zinc blende Al0.83Sc0.17N with In on 2.08% of the cation sites, stress-free, one quasi-random Al39Sc8InN48 cell by DFT (LDA) (remark: not checked against measurements) -> lattice parameter a 4.431 Å
AlN, layered hexagonal, buckling suppressed by constraint, Yb dopant on 25% of cation sites, stress-free, one quasi-random Al36Yb12N48 cell by DFT (LDA) (remark: not checked against measurements) -> lattice parameter a 3.421 Å, lattice parameter c 4.351 Å
rutile TiO2 with 3 Ge for Ti in 8 formula units, one quasi-random cell, stress-free, space group C2/m, the ideal rutile cell's axes a ≤ b by r²SCAN+rVV10 (remark: not checked against measurements) -> lattice parameter a 4.518 Å, b-axis length 4.518 Å, c 2.932 Å, unit-cell volume per formula unit (V/Z) 29.92 Å³, largest departure of a unit-cell angle from 90° 0.2 degrees
zinc blende ZnO with Na on 16.7% of the cation sites and Al on 16.7% of the cation sites, stress-free, one quasi-random Zn32Na8Al8O48 cell by DFT (LDA) (remark: not checked against measurements) -> lattice parameter a 4.513 Å